aqueous [ScF5(H2O)]²⁻ ion, singlet with an octahedral ligand arrangement by ωB97M-V/SMD//B3LYP-D4 with no outer waters => smallest WBI between Sc and a bonded F atom 0.49, largest Wiberg index of any bond between scandium and fluorine 0.56, Sc–OH2 Wiberg bond index 0.23